First-principles data

| compound | symmetry | method | ε_2^inter(0.5 eV) | ε_2^inter(0.75 eV) | ε_2^inter(1 eV) | ε_2^inter(1.25 eV) | ε_2^inter(1.5 eV) | ε_2^inter(2 eV) |
|---|---|---|---|---|---|---|---|---|
| trigonal Al2 Ga2 La1 Sc1 | P-3m1 | DFT (r2SCAN) | 34 | 37 | 39 | 33 | 32 | 21 |